Calculations on a neutral vacancy on the lanthanum sublattice (V$_{\mathrm{La}}$) in La$_{2}$PdNi$_{3}$As$_{4}$ in P-4m2 (supercell of 30 atoms) with HISS yield a density of states within about 0.4 eV of the Fermi energy of 0.394 states/eV per atom.

Calculations on a neutral V-on-Cu antisite in V3Cu in Pm-3n (32-atom cell) with PBEsol yield a density of states within about 0.4 eV of the Fermi energy of 1.294 states/eV per atom, a total spin moment per cell of 0.000 μB and a max. atomic spin moment m$_{s}$ of 0.000 μB.

With PBEsol, we obtain for Mg$_{3}$Sc$_{4}$Hf in P4/mmm a density of states within about 0.4 eV of the Fermi energy of 1.140 states/eV per atom.

Calculations on a niobium substitutional on tantalum (Nb$_{\mathrm{Ta}}$) (next to 3 S and 3 Se) in Ta$_{2}$Mo$_{2}$S$_{5}$Se$_{3}$ in P3m1 (substitution level 1/6) with optB88-vdW yield a density of states within about 0.4 eV of the Fermi energy of 0.377 states/eV per atom.

Calculations on a neutral vacancy on the scandium sublattice (V$_{\mathrm{Sc}}$) in ScZnIn in P6$_{3}$mc (supercell of 36 atoms) with vdW-DF2 yield a density of states within about 0.4 eV of the Fermi energy of 0.507 states/eV per atom.

Calculations on Zr6N2O in Pnnm with HISS yield a density of states within about 0.4 eV of the Fermi energy of 0.468 states/eV per atom.

Calculations on a nickel substitutional on silicon (Ni$_{\mathrm{Si}}$) (4-fold site) in Ca$_{2}$MgPt$_{4}$Si$_{3}$ in P-4m2 (substitution level 1/12) with r2SCAN yield a density of states within about 0.4 eV of the Fermi energy of 0.507 states/eV per atom.

With r2SCAN, we obtain for a neutral vacancy on the titanium sublattice (V$_{\mathrm{Ti}}$) in TiAgAl$_{2}$ in I-4m2 (supercell of 36 atoms) a density of states within about 0.4 eV of the Fermi energy of 0.733 states/eV per atom.

With SCAN, we obtain for a neutral Ge vacancy in ScNbGe in I4/mmm (30-atom cell) a density of states within about 0.4 eV of the Fermi energy of 0.836 states/eV per atom.

With PBEsol, we obtain for Pd substituting for V in B2 VRu in Pm-3m (25% Pd) a density of states within about 0.4 eV of the Fermi energy of 0.949 states/eV per atom.

With r2SCAN, we obtain for cubic BaFeO3 in Pm-3m a density of states within about 0.4 eV of the Fermi energy of 0.160 states/eV per atom and a max. atomic spin moment m$_{s}$ of 3.405 μB.

With r²SCAN+SOC, we obtain for Ba$_{2}$IrO$_{4}$ in I4/mmm a density of states within about 0.4 eV of the Fermi energy of 0.382 states/eV per atom.

Calculations on an oxygen substitutional on nitrogen (O$_{\mathrm{N}}$) in ZnPbTi$_{4}$N$_{2}$ in P-6m2 (dopant: O, 12.5%) with r²SCAN+rVV10+SOC yield a density of states within about 0.4 eV of the Fermi energy of 0.561 states/eV per atom.

With r2SCAN, we obtain for a neutral interstitial argon atom (Ar$_{\mathrm{i}}$) in SrPd$_{2}$In in P6$_{3}$/mmc (supercell of 32 atoms) a density of states within about 0.4 eV of the Fermi energy of 0.426 states/eV per atom.

Calculations on a neutral vacancy on the silver sublattice (V$_{\mathrm{Ag}}$) (14-fold site) in CaMg$_{2}$LaAg$_{4}$ in R-3m (supercell of 32 atoms) with HSE06 yield a density of states within about 0.4 eV of the Fermi energy of 0.495 states/eV per atom.

Calculations on Ag5Te2Se in C2/c with HSE06 yield a density of states within about 0.4 eV of the Fermi energy of 0.320 states/eV per atom.